DFT results

According to harmonic transition-state theory on r2SCAN+rVV10//rev-vdW-DF2, MoF6* + BH2* → MoF5* + BH2F* on Mo(321) (remark: the same calculation in rev-vdW-DF2 missed its lab check on barriers; a lower path, on which other bonds change too, may exist; only an estimate, as no saddle converged; a reactant or product has no intact minimum) has a log10 of the reverse rate constant in s⁻¹ at 300 °C, per site at unit coverages of -7.9.